Calculated properties

C11H13NO3S (P-1)
functional: r2SCAN+rVV10
ΔH_f: -0.25 eV atom⁻¹

Sm4GaSbS9 (Aea2)
functional: r2SCAN
ΔH_f: -1.81 eV atom⁻¹

Zr2Mo4Zn3C3 (C2/c)
functional: r2SCAN
ΔH_f: -0.37 eV atom⁻¹

ScTi2Fe9 (R-3m)
functional: r2SCAN
ΔH_f: -0.13 eV atom⁻¹

GdAu2(SO4)4 (C2/m)
functional: r2SCAN
ΔH_f: -1.43 eV atom⁻¹

MgCuSn2As4 (I-4)
functional: r2SCAN+rVV10
ΔH_f: -0.18 eV atom⁻¹

C12H24Cl2CuN4O18Sr2 (P-1)
functional: r2SCAN+rVV10
ΔH_f: -0.96 eV atom⁻¹

AuSc4SeS2 (P2/m)
functional: r2SCAN
ΔH_f: -1.67 eV atom⁻¹

Cs2C3HO3N3·2H2O (Imm2)
functional: r2SCAN
ΔH_f: -1.03 eV atom⁻¹

MoRhCu (Imm2)
functional: r2SCAN
ΔH_f: -0.05 eV atom⁻¹

Hf4TiCu (P4/mmm)
functional: r2SCAN
ΔH_f: -0.02 eV atom⁻¹

Hg3HfSe2Cl6 (P-3m1)
functional: r2SCAN+rVV10
ΔH_f: -1.27 eV atom⁻¹

C2H4N2O4 (P-1)
functional: r2SCAN+rVV10
ΔH_f: -0.45 eV atom⁻¹

SrCa2Ag4 (Immm)
functional: r2SCAN
ΔH_f: -0.29 eV atom⁻¹

CeIrSb (Pnma)
functional: r2SCAN
ΔH_f: -0.99 eV atom⁻¹

C7H9BO3 (P21/c)
functional: r2SCAN+rVV10
ΔH_f: -0.48 eV atom⁻¹